DFT results

r²SCAN gives hexagonal delafossite CuScO2 (uniaxial [0001] strain of +1.5%) an average electron effective mass of 1.09 m_e.

rev-vdW-DF2 gives HgBr (mercurous bromide) [I4/mmm] an average electron effective mass of 0.32 m_e.

vdW-DF-C09 gives LaGaO3 [Pm-3m] an average electron effective mass of 0.57 m_e.

r²SCAN predicts that BaMg2Si2O7 [C2/c] (+2% uniaxial strain along [100]) has an average electron effective mass of 0.43 m_e.

PBEsol predicts that MgZrO3 (magnesium zirconate) [P4mm] (using the MgTiO3 cell parameters) has an average electron effective mass of 0.40 m_e.

LDA predicts that C4H4N6S2 [C2/c] (at 8 GPa) (remark: doubtful) has an average electron effective mass of 2.71 m_e.

r²SCAN+rVV10 predicts that tetragonal rutile tin dioxide (under biaxial strain of +1.5% in the (100) plane) has an average electron effective mass of 0.21 m_e. As measured, unstrained SnO2 (P42/mnm) has an electron mass of 0.3 m_e (density-of-states).

r²SCAN gives Cu2MgSiS4 [Pmn21] (under biaxial strain of -0.75% in the (100) plane) an average electron effective mass of 0.29 m_e.